C diffusion along the coincidence interface of Rh(111) with bcc Ta(110), 6:5 coincidence cell, rotation angle 19.5°, Ta strained by -0.4% and -2.4% | DFT (PBEsol) (remark: the same calculation in r2SCAN missed its lab check; an idealized interface; metastable, as the host can rebuild around the defect; the defect probably lies lower away from the interface) | Q along [-101] (formation + migration) 0.77 eV | Q along [1-21] (formation + migration) 0.77 eV | change in diffusion activation energy from bulk to boundary (direction of lowest activation energy) -1.05 eV | lowest grain-boundary diffusion activation energy relative to bulk, including the segregation energy -1.89 eV
silicon vacancy near the interface of silicon pseudomorphic to Si0.75Ge0.25(001), distance into Si0.75Ge0.25 from interface 1: 7.6 Å, first coordination shell of 1 Ge and 3 Si | HSE06 hybrid DFT (remark: one site in one model; a broken-symmetry spin state; this method missed its lab check) | trap energy ET − Ev in Si0.75Ge0.25 band-edge reference, vertical transition 0 → -1 0.75 eV | relaxation energy after the vertical transition from charge 0 to -1 0.19 eV | trap energy ET − Ev in Si0.75Ge0.25 band-edge reference, vertical transition -1 → 0 0.35 eV | relaxation energy after the vertical transition from charge -1 to 0 0.21 eV | ΔQ between the relaxed geometries of charge states 0 and -1 4.5 amu^½ Å
hydroxylated (-111) face of monoclinic-phase HfO2 bearing 2.3 terminal and 2.3 bridging OH groups per square nanometer, surface O atom (bonded to 3 Hf, and to Mo of the adsorbate; 1.6 Å below the adsorbate-free surface's top heavy atom) beside the adsorbed product of the step O-H* + O-MoO2Cl* → (O)2MoO2* + HCl (earlier: MoO2Cl2 binds at O-H and loses Cl as HCl), θ = 0.76 nm⁻² | HSE06 ΔSCF on r2SCAN+rVV10 geometries (remark: its lab check passed, but had no case like this; the product may have lower forms) | binding energy Eb of the oxygen 1s level with respect to the vacuum level of the surface without adsorbates (calibrated to one measured line) 534.72 eV | O 1s binding energy shift relative to the substrate peak -0.47 eV
clean amorphous Al2O3, N atom (in C4H12NSi; bonded to 2 C and Si, and to Al of the surface) of reacted SiMe3(NMe2) (split into C4H12NSi (on Al and O) and CH3 (on Al)), θ = 0.90 nm⁻² | HSE06 ΔSCF on r2SCAN+rVV10 geometries (remark: not checked against measurements; one small patch, and a learned potential made the glass; other products may be lower) | N 1s core-level shift (CLS) from the N site with 2 C and one Si as nearest neighbors in an isolated DMATMS molecule 1.48 eV
free-standing (101) slab of monoclinic (P21/c) ZrO2 with 8 cation layers, H2O adsorbed on both faces, 3 per 42 Å² on each | LDA on r2SCAN+rVV10 geometries (remark: not checked against measurements) | relative energy (references: bulk monoclinic P21/c and free H2O, 0 K) -68.9 meV per cation
product complex of the gas-phase abstraction Ti(N(CH3)2)2Cl2 + O → Ti(CH3NCH2)(N(CH3)2)Cl2 + OH, S = 1 | ωB97X-D3(BJ) | C-H bond length (bond that breaks during the reaction) 4.51 Å | Mayer bond order (MBO) of the C–H bond cleaved during the reaction 0.00 | O–H separation for the bond created by the reaction 0.96 Å | Mayer bond order of the O–H bond formed in the reaction 0.96
Si, nearest-neighbor Bi(Si)–Se(Si) pair, energetically preferred configuration in each charge state | DD-r2SCAN | lowest eigenvalue of the elastic dipole tensor in charge state +1, with the Fermi level at the VBM (positive for lattice expansion) 8.2 eV | intermediate principal value of the elastic dipole tensor (positive = expansive) for charge state +1, Fermi level at the VBM 8.2 eV | highest principal component of the elastic dipole tensor, P_max (charge state +1, Fermi level at the valence band maximum, positive for expansion of the host) 18.4 eV
added sulfur atom in amorphous Ti35Si22N43, single structural model, most stable position, neighboring titanium atoms at 2.42, 2.45, 2.49 and 2.59 Å, no zero-point correction | PBEsol on rescaled r2SCAN geometries (remark: not checked against measurements; a site's energy may be too low, if the glass itself settled; a most stable site has a host atom moved to another place, and a lower one may have been missed; a learned potential made the glass) | energy of solution per solute atom at the most favorable site with respect to gas-phase triplet S2 -1.76 eV
amorphous In-Ga-Zn oxide (In:Ga:Zn = 10:1:1), O atom (bonded to 3 In; 2.93 Å from the defect) at an O vacancy holding one H (charge -1; as H on metal; the missing O was bonded to 2 In and 1 Ga; nearest metals In at 1.6 Å, In at 2.1 Å, Ga at 2.4 Å, Zn at 3.6 Å and In at 3.9 Å) | r2SCAN meta-GGA (remark: not checked against measurements; a learned potential made the glass; it may ionize in a larger cell; metals trap two of the electrons, and in HSE06 such forms are almost never as stable as charge +1; without the cell's charged background, about 0.2 eV higher per unit of positive charge; with the core hole its sign may differ) | initial-state O 1s binding energy relative to the average for oxygen in the defect-free film 0.09 eV | defect-induced initial-state shift in the O 1s binding energy of the same atom -0.01 eV
reaction Ti(CH3CH(CH3)O)3* → Ti(CH3CH(CH3)O)2* + CH3CH(CH3)O* on Si/Ti-terminated C54-TiSi2(131) (axes a < b < c) | harmonic transition-state theory on rev-vdW-DF2 (remark: this method missed its lab check on barriers; the barrier may be too low, as DFT didn't follow the whole path) | log10 kf(200 °C) in s⁻¹ -1.8 | log10 kf(300 °C) in s⁻¹ 0.7 | log10 kf(400 °C) in s⁻¹ 2.5 | log10 of the reverse reaction rate per site in s⁻¹ at unit coverages and 300 °C 2.5
α-cristobalite SiO2(101) with 4.9 single silanols per nm² after addition of 4.9 HF per nm², recoil ejection of F from the surface, kick along the outward normal to the F atom, which has no covalent bonds to the surface and lies 1.97 Å below the highest atom, 1.63 nm² cell at 0 K, one trajectory after a recoil of 3.608 eV, the departing fragment being the kicked atoms with any ligands that hung on them, less any that have broken away | r2SCAN molecular dynamics (remark: may be off, as the trajectory didn't conserve energy well) | rise of the departing fragment at 8.79 fs 0.50 Å | rise of the departing fragment at 23.79 fs 1.03 Å | rise of the departing fragment at 39.16 fs 1.53 Å | rise of the departing fragment at 53.6 fs 2.01 Å | rise of the departing fragment at 68.94 fs 2.53 Å | rise of the departing fragment at 84.17 fs 3.03 Å
the reaction O3* → O2* + O* on Ru(0001) precovered with 2.9 PF3 per nm², 1.02 nm² cell | rev-vdW-DF2 (remark: not checked against measurements; an adsorbed state may be short-lived; only a state on top of the layer, and a chemisorbed one may have been missed; it may split as it lands) | ΔE_rxn (species adsorbed separately) -6.42 eV
cubic BN, nearest-neighbor C(B)–C(N) pair, spin-1/2 center with charge +1, near-Cs symmetry | DD-PBE0 on HSE06 geometries | integrated spin density summed over all B sites 0.15 electrons | integrated spin density summed over all C sites 0.30 electrons | integrated spin density summed over all N sites 0.54 electrons
bare (110)-oriented In0.5Ga0.5As substrate, etch step *Ga + *AsH2 + HBr(g) → *Ga-Br + AsH3(g) (HBr turning AsH2 into AsH3, with its Br going to Ga; once the site has reacted with 2 HBr), cell area 1.46 nm² | r2SCAN+rVV10 (remark: the alloy is an ordered stand-in) | Ga-Br distance at the transition state (a bond that the reaction forms) 2.55 Å | As-H distance at the transition state (a bond that the reaction forms) 1.79 Å | scissile Br–H bond length in the transition structure 1.72 Å | scissile As–Ga bond length in the transition structure 3.19 Å | scissile As–In bond length in the transition structure 2.75 Å
CH3C(CH2)O* → CH3C(CH)O* + H* on Pt(111) | harmonic transition-state theory on optB88-vdW//rev-vdW-DF2 (remark: the same calculation in rev-vdW-DF2 missed its lab check on barriers) | log10 kf(200 °C) in s⁻¹ 6.9 | log10 kf(300 °C) in s⁻¹ 8.0 | log10 kf(400 °C) in s⁻¹ 8.7 | log10 of the reverse reaction rate per site in s⁻¹ at unit coverages and 300 °C 6.7
N replacing O near the interface of an amorphous Al2O3 layer on amorphous InGaZn4O7, d = 2.3 Å from interface 1 into a-Al2O3, local coordination 4 × Al | HSE06 hybrid DFT (remark: one site in one model; this method missed its lab check; includes rebonding) | ΔQ between the relaxed geometries of charge states 0 and -1 14.6 amu^½ Å